crystal; space group; theory; remark; ΔE_mix vs. Fd3̄m WCo₂ and Fd3̄m WIr₂ [meV/atom]
intermetallic W₂CoIr₃; R3̄m, rhombohedral; PET-OMat-S (machine-learned potential); "not the ground state; doubtful: the cell and its end members may not have kept one structure"; -109.7